DFT results

r²SCAN+rVV10 gives monoclinic Ni5PdSe12 in No. 12 a formation energy of -0.33 eV/atom.

DFT-r2SCAN gives Na2ThNpN4 in P2/m a formation energy of -1.14 eV/atom.

DFT-r2SCAN gives CuZnSe2 in Cm a formation energy of -0.48 eV/atom.

r²SCAN+rVV10 predicts that monoclinic Sc4Bi2SbAs in No. 10 has a formation energy of -1.09 eV/atom.

DFT-r2SCAN gives orthorhombic Y3Cu4Zn4 in No. 71 a formation energy of -0.29 eV/atom.

DFT-r2SCAN gives cubic MnIrZnGa in No. 216 a formation energy of -0.36 eV/atom.

DFT-r2SCAN gives orthorhombic Ca8Mg2Sn in No. 71 a formation energy of -0.15 eV/atom.

DFT-r2SCAN gives cubic Zr2FeCo in No. 225 a formation energy of -0.18 eV/atom.

DFT-r2SCAN gives hexagonal NiGa2Al6 in No. 189 a formation energy of -0.16 eV/atom.

DFT-r2SCAN gives hexagonal Ba5Al5Sn in No. 187 a formation energy of -0.44 eV/atom.

r²SCAN+U predicts that LiAgCo2F8 in Cmmm has a formation energy of -2.16 eV/atom.

Experimentally, Ag2PtBr6 (phase not stated) has a formation enthalpy of -0.458 eV/atom (single crystal, 298 K). r²SCAN+rVV10 gives rhombohedral Ag2PtBr6 in No. 148 a formation energy of -0.41 eV/atom.